Calculations on RbNbNiS3 (P21/m) with r2SCAN meta-GGA yield a 400–700 nm absorption cross section per volume of a sphere in water in the small-particle limit of 9.9 μm²/μm³ and a 700–1350 nm absorption cross section per volume of a sphere in water in the small-particle limit of 4.5 μm²/μm³.
Calculations on BaAg3Zn (P63/mmc) with r2SCAN meta-GGA yield a 400–700 nm absorption cross section per volume of a sphere in water in the small-particle limit of 26 μm²/μm³ and a 700–1350 nm absorption cross section per volume of a sphere in water in the small-particle limit of 5.9 μm²/μm³.
With r2SCAN meta-GGA, we obtain for CaPdSb (Pnma) a 400–700 nm absorption cross section per volume of a sphere in water in the small-particle limit of 13 μm²/μm³ and a 700–1350 nm absorption cross section per volume of a sphere in water in the small-particle limit of 15 μm²/μm³.
Calculations on AuNbTa (P2₁/m) with r2SCAN meta-GGA yield a 400–700 nm absorption cross section per volume of a sphere in water in the small-particle limit of 13 μm²/μm³ and a 700–1350 nm absorption cross section per volume of a sphere in water in the small-particle limit of 3.7 μm²/μm³.